Calculated properties

Experimentally, MoSi2 (I4/mmm) has a formation enthalpy of -31.48 kcal/mol (298 K).
Task: estimate the r2SCAN+D3 result for C11b molybdenum disilicide.
Answer: energy of formation -0.5 eV per atom

Q: What does optB86b-vdW give for eta-carbide-type Ni2OTi4?
A: The elastic constant C33 is 270 GPa, the elastic constant C44 is 67.8 GPa and the elastic constant C66 is 67.8 GPa.